| Formula | Symmetry | Theory | Calculated Eg [eV] |
|---|---|---|---|
| tetragonal palladium lead germanide Pd5PbGe | No. 123 | LDA | 0.00 |
| tetragonal Rb2TeO2F4 | No. 87 | GW (G0W0 from r2SCAN) | 7.48 |